Simulation summary

crystal, symmetry, case, theory, remark, DOS within ~0.4 eV of EF [states/eV per atom]
Hf3Ti2W3C4, P3m1, "neutral native C interstitial, 48 atoms per supercell", r²SCAN+SOC, "doubtful: the cells may differ in a second way, such as a distortion that only some of them made, so their differences needn't come from the stated change", 0.621